a free-standing (001) film of 6 cation layers cut from polar orthorhombic (Pca21) Hf0.5Zr0.5O2, polar axis c, Hf and Zr in alternate planes, at -1.5% biaxial strain, bare, faces named by its polarization as cut | r2SCAN on r2SCAN+rVV10 geometries (remark: not checked against measurements) | E_bulk(parent crystal, same strain) − E_bulk(monoclinic P21/c, unstrained): 85.7 meV per cation
the gas-phase dissociative electron attachment e⁻ + SbHMe → SbMe⁻ + H | PBE0-D3(BJ)//ωB97X-D3(BJ) (remark: not checked against measurements) | 0 K thermochemical threshold energy: 1.59 eV
SiCl2I2(ads) → SiClI2(ads) + Cl(ads) on Si-terminated PtSi(011) (axes b < a < c) | optB88-vdW//rev-vdW-DF2 (remark: not checked against measurements; a pose with a barely broken bond is lower; a bond is so stretched that an adsorbate may be little more than its pieces) | reaction energy for separately adsorbed reactants and products: -1.74 eV
monoclinic (P21/c) ZrO2 with Ga on 6.25% of the cation sites and compensating vacancies on 1.56% of the O sites, clamped to the polar phase's (111) plane at +1% biaxial strain, in its own lowest orientation, one quasi-random Zr30Ga2O63 cell | HSE06 on r2SCAN+rVV10 geometries (remark: not checked against measurements) | theoretical band gap E_g (counting any defect levels): 5.14 eV
gaseous Rh(MeCp), name: (methylcyclopentadienyl)rhodium | binary-encounter-Bethe (BEB) theory on Hartree-Fock orbitals with an ωB97M-V threshold (remark: not checked against measurements; Hartree-Fock's electronic state may differ from DFT's) | total electron-impact ionization cross section at the peak: 20.1 Å² | energy of the electron-impact ionisation cross-section maximum: 73 eV
a-SiO2 with an OH site density of 4.1 sites/nm², reaction O-H* + Mo(PhEt)2 → O-Mo(PhEt)(PhEt·H)* (Mo(PhEt)2 = bis(ethylbenzene)molybdenum) at a full inhibitor layer of (dimethylamino)trimethylsilane (bound by SiMe3(NMe2) + H* → SiC3H9* + C2H7N; 2.8 per nm²), 1.45 nm² cell, gas at 10 Pa | transition-state theory on r2SCAN+rVV10 (remark: not checked against measurements; a spectator ligand has slipped on or left its metal; an unconfirmed saddle; one patch of a glass that a learned potential made; the slab has a lower form; with estimated vibrations) | Arrhenius activation energy referenced to the adsorbed state at 250 °C: 3.57 eV | base-10 logarithm of the Arrhenius A factor for reaction from the adsorbed precursor state in s⁻¹ at 250 °C: 12.7 | lg(k/s⁻¹) for the reaction starting from the adsorbed state, 250 °C: -21.6 | log k_b (base 10, backward reaction, s⁻¹) at 250 °C: 9.6 | lg(r_f / s⁻¹) per site, reverse reaction excluded, T = 250 °C: -30.1
Sc2Ni2In (P4/mbm), r2SCAN structure | LAK | ballistic-limit conductance per cross-sectional area, current crossing the (001) plane: 0.526 ×10¹⁵ S/m² | ballistic-limit conductance per cross-sectional area, current crossing the (100) plane: 0.287 ×10¹⁵ S/m² | ballistic-limit conductance per cross-sectional area, current crossing the (110) plane: 0.278 ×10¹⁵ S/m² | ballistic-limit conductance per cross-sectional area, current crossing the (101) plane: 0.523 ×10¹⁵ S/m² | ballistic-limit conductance per cross-sectional area, current crossing the (111) plane: 0.506 ×10¹⁵ S/m²
isolated system of one neutral boron atom and one neutral silicon atom, lowest electronic state found, head-on collision, by centre-of-mass energy | scalar-relativistic PBE0 (remark: not checked against measurements) | distance of closest approach at 1 eV: 1.407 Å | distance of closest approach at 3 eV: 1.335 Å | distance of closest approach at 10 eV: 1.176 Å | distance of closest approach at 30 eV: 0.933 Å | distance of closest approach at 100 eV: 0.647 Å | distance of closest approach at 300 eV: 0.4467 Å
the aqueous cleavage of the Si-O bond of Si(CH3)2-O in the ring Si(CH3)2O(SiH2O)2 (a cluster model of a low-k organosilicate) by acid hydrolysis with H3O⁺, 3 further explicit waters, etchant at 1 mol/L, direct path with no adduct | ωB97M-V/SMD//B3LYP-D4 (remark: this method missed its lab check; the change with temperature is unreliable; probably too high, as the hydronium must stay beside the bond) | Gibbs free energy barrier at 80 °C (largest rise from the reactants or any preceding minimum): 111.1 kJ mol⁻¹ | log10 of the reaction rate per bond in 1/s from the Eyring equation at 80 °C with 1 M etchant: -3.6 | Gibbs free energy barrier at 160 °C (largest rise from the reactants or any preceding minimum): 126.4 kJ mol⁻¹ | log10 of the reaction rate per bond in 1/s from the Eyring equation at 160 °C with 1 M etchant: -2.3
Al2Ti (Cmmm), with the a axis shorter than b | r2SCAN + SOC (remark: not checked against measurements) | ballistic-limit conductance per cross-sectional area, current crossing the (111) plane: 0.417 ×10¹⁵ S/m² | orientation-averaged ballistic conductance per unit area: 0.399 ×10¹⁵ S/m²
gaseous SiBrI, name: bromoiodosilylene | r2SCAN-D4//ωB97X-D3(BJ) (remark: not checked against measurements) | vertical electron affinity: 1.47 eV | adiabatic EA: 1.76 eV | vertical detachment energy (VDE) of the anion: 1.85 eV
RuH(PF3)(a) → RuH(a) + PF3(a) at the Al-terminated RuAl(100) surface | harmonic transition-state theory on r2SCAN+rVV10//rev-vdW-DF2 (remark: the same calculation in rev-vdW-DF2 missed its lab check on barriers) | log10 k_f(200 °C) in s⁻¹: -7.2 | log10 k_f(300 °C) in s⁻¹: -3.5 | log10 k_f(400 °C) in s⁻¹: -1.0
reactant complex of the gas-phase abstraction Ir(MeCp)(cod) + OH → Ir(cyclo[C(CH2)CHCHCHCH])(cod) + H2O, doublet; cod: 1,5-cyclooctadiene | r2SCAN-D4//ωB97X-D3(BJ) (remark: not checked against measurements) | H − H(separated reactants) at 298 K: -88.4 kJ mol⁻¹
Al(ads) on IrAl(110), mixed Al–Ir termination, 1.02 nm² cell | RPBE//rev-vdW-DF2 (remark: not checked against measurements) | mean formation energy per adsorbate at 1.0 per nm², against Al(s): -0.67 eV | mean formation energy per adsorbate at 3.9 per nm², against Al(s): -0.56 eV | mean formation energy per adsorbate at 9.8 per nm², against Al(s): -0.42 eV | mean formation energy per adsorbate at 11.7 per nm², against Al(s): -0.40 eV | mean formation energy per adsorbate at 13.7 per nm², against Al(s): -0.36 eV | mean formation energy per adsorbate at 15.6 per nm², against Al(s): -0.33 eV
a single Mo adatom on Ru(0001) with Ge in a quarter of its top layer | r2SCAN+rVV10 (remark: not checked against measurements; the slab's magnetism may be an artefact; the added element's arrangement is assumed) | hopping diffusion barrier E_hop along the lowest-barrier direction: 0.581 eV | energy barrier for the exchange mechanism with a surface atom: 1.039 eV
cleavage of the RhH–O bond in gas-phase Rh(O)H | CCSD(T)//ωB97X-D3(BJ) (remark: not checked against measurements; some of this molecule's thresholds have a large triples correction) | bond dissociation energy (BDE) at 0 K: 3.83 eV
aqueous cleavage of the Hf-O bond of Hf(OH)3-OZr(OH)3 (a cluster model of doped or mixed HfO2) by HCl, 3 further explicit waters, etchant at 1 mol/L, its parts already together, a path on which the metal first binds the new group | ωB97M-V/C-PCM//B3LYP-D4 (remark: this method missed its lab check; includes the metal's uptake of water; the metal may hold too few waters; forms with a further bridge, which can be much lower, were left out) | Gibbs free energy of the reactant complex relative to the separated reactants at 25 °C: -143.1 kJ mol⁻¹ | Gibbs free energy of the first transition state (Hf-Cl bond formation) relative to the separated reactants at 25 °C: -130.2 kJ mol⁻¹ | relative Gibbs energy ΔG of the intermediate (bond uncleaved, incoming non-water group bound to the metal, 25 °C, separated reactants as zero): -190.1 kJ mol⁻¹ | ΔG‡(TS2) with respect to the separated reactants for Hf–O bond scission at 25 °C: -83.6 kJ mol⁻¹ | ΔG(separated reactants → product complex) at 25 °C: -149.5 kJ mol⁻¹
clean Ir(111), S atom (in F3S; bonded to 3 F, and to 3 Ir of the surface) of reacted SF4 (split into F3S (on Ir) and F (on Ir)), coverage 0.98 per nm² | PBEsol ΔSCF on r2SCAN+rVV10 geometries (remark: not checked against measurements; other products may be lower) | work-function-corrected S 2p3/2 binding energy shift vs. S with 4 bonded F neighbours in SF4 vapour (Φ of the adsorbate-free surface added): -5.37 eV
(0001)-oriented wurtzite Al0.67Sc0.33N between short-circuited titanium-terminated TiN(111) electrodes, 8 cation planes thick, ordered alloy with zigzag chains of the rarer cation, at -2% biaxial strain, rock-salt TiN strained to fit the film, abrupt single-domain model, at the interface that the polarization points away from | r2SCAN+rVV10 (remark: not checked against measurements; the electrode is strained by up to 7.5%) | Sc(film)–Ti(electrode) contacts per unit interface area: 15.1 per nm² | d_min(Sc_film–Ti_electrode): 2.72 Å | average contact length d_avg from scandium in the film to titanium in the electrode: 3.19 Å
amorphous InGaZnO_x (In/Ga/Zn molar ratio 5/1/6), O atom (bonded to 3 In and 1 Zn at 2.04 to 2.25 Å), defect-free, quenched sample 2 | r2SCAN with semicore states (remark: such values missed their lab check; a learned potential made the glass) | C_Q (e²qQ/h) of ¹⁷O: -2.24 MHz
CH3O adsorbed on Mo(110) precovered with 5.3 Br per nm², 1.12 nm² cell | rev-vdW-DF2 (remark: this method missed its lab check on clean surfaces; the layer rearranges into a higher form than its reference, and a lower one may exist) | reaction energy to form it from the gases CH4, H2O and H2: -0.18 eV | change in E_ads with respect to the pristine surface (positive = less strongly bound): 0.35 eV
Zr (P6_3/mmc), iridium on a zirconium site at an I2-type (0001) stacking fault | r²SCAN (remark: this method missed its lab check; the reference site may not be converged; a lower structure may be missing) | change in fault energy per 1% of sites, estimated for a dilute random solid solution: -23.0 mJ/m²
AlCl3 adsorbed on hydroxylated hexagonal La2O3(0001), with 10.0 OH per nm², coverage 0.83 per nm², intact | rev-vdW-DF2//r2SCAN+rVV10 (remark: not checked against measurements; partly dissociated, with a bond stretched by over 18%; one of several forms of this termination; counts from the monomer, though the vapour can be largely dimers; the surface is metastable, as it has a lower form; a bond of the surface opens) | binding energy to the surface (negative if bound): -3.60 eV
InGaZnO4 (P2/m), Ir incorporated on the Ga sublattice, Ga and Zn ordered in rows, charge +2, atom: Ga with 5 O at 1.86 to 2.39 Å, 3.2 Å from the defect | HSE06 ΔSCF on r2SCAN geometries (remark: such values missed their lab check, which had only other elements) | Ga 2p core-level shift relative to the perfect crystal: 0.94 eV